Simulation summary

Compound	System	Theory	Remark	Result
pristine (-111) facet of m-ZrO2	O atom (bonded to C, and to Zr of the surface) of intact adsorbed EtCOOH, adsorbed at a surface density of 0.75 × 10¹⁴ per cm²	r²SCAN+rVV10	at best metastable, as a reacted form is lower; a bond of the surface opens	oxygen–carbon bond length 1.33 angstrom; distance from adsorbate O to the bonded surface Zr atom 2.05 angstrom; Δz above the uppermost heavy atom of the adsorbate-free surface 0.7 angstrom
hexagonal GeO2	Zn(i)	DFT-HSE06	a lower state may be missing; the host's gap may be too narrow; this method missed its lab check	(0/2+) charge transition level below the CBM 1.48 eV